Simulation summary

1. dried amorphous SiO2, with strained, exposed Si and 1.4 free OH per nm², O atom (bonded to H and O, and to Si of the surface; donating an H bond to O) of intact adsorbed H2O2, coverage 0.69 per nm²: PBEsol ΔSCF on r²SCAN+rVV10 geometries (remark: its lab check passed, but had no case like this; one small patch, and a learned potential made the glass; the surface is metastable, as it has a lower form; less sure, as electrons probably drifted into a level that the hole pulls down) core-level O 1s binding energy (from the vacuum level of the adsorbate-free surface, calibrated to one measured line) 541.62 eV, core-level O 1s binding-energy shift (relative to the substrate's own line) 3.45 eV